[r2SCAN meta-GGA] substitutional Mg on Si sites at the (113) twin boundary in C54 TiSi2, 1.4 solute atoms per nm², with a the shortest axis and c the longest (remark: not checked against measurements): E_seg at the most stable site vs. the same site type in bulk TiSi2 (negative if bound) = -1.62 eV